Crystal & System & Theory & Remark & Result \\
\hline
C on O's site near the interface of amorphous Al2O3 on amorphous InGa3Zn2O8 & 1.0 Å into the amorphous InGa3Zn2O8 from interface 1 & DFT-HSE06 & one site in one model; one charge is only metastable; the glass itself may hold the carrier; a nearby site is lower; a lower state of another sort isn't counted; includes a wider rearrangement of the stack; an unsure charge correction; this method missed its lab check & Et − Ev (+6/+4), a-InGa3Zn2O8 3.44 eV \\
V_O with 2 N substituting for 2 adjacent O, near the amorphous HfO2/amorphous InGa3Zn2O8 interface & 0.2 Å into the amorphous HfO2 from interface 1 & DFT-r2SCAN & one site in one model; the glass itself may hold the carrier; includes a wider rearrangement of the stack; the defect moves or rebonds away from this site; a nearby site is lower; a lower state of another sort isn't counted; the same calculation in HSE06 missed its lab check & Et − Ev (+5/+3), a-InGa3Zn2O8 0.52 eV \\